At the r2SCAN linear response level, Mn2NH [R-3m] (transition: Néel) shows a Curie-Weiss temperature by linear response of -1058 K.

According to r2SCAN linear response, TaFe2Ru9Ga2Al4 [C2/m] (transition: Néel) has a Curie-Weiss temperature by linear response of -201 K.